When an In atom (bonded to 5 O at 2.07 to 2.49 Å) in low-density non-crystalline InGaZnO₄ (mass density 5.53 g/cm³) (quenched structure 7, no defects) is calculated with r²SCAN with semicore states (remark: such values missed their lab check, which had only other elements; a learned potential made the glass), the ¹¹⁵In quadrupolar coupling constant C_Q is 154 MHz.